Q: What does r²SCAN give for an O atom (bonded to 1 In, 1 Ga and 2 Zn; 3.21 Å from the defect) at interstitial H (charge -1; as a hydroxyl; nearest metals Zn at 2.6 Å, Zn at 2.7 Å, In at 2.7 Å, In at 2.9 Å and Zn at 3.4 Å) in non-crystalline InGaZnO4 (remark: not checked against measurements; a learned potential made the glass; it may ionize in a larger cell; metals trap two of the electrons, and in HSE06 such forms are almost never as stable as charge +1; without the cell's charged background, about 0.2 eV higher per unit of positive charge; with the core hole its sign may differ)?
A: The initial-state oxygen 1s core-electron binding energy minus its mean value in the film without defects is -0.08 eV and the initial-state O 1s core-level binding energy shift relative to the same atom in the defect-free structure is 0.01 eV.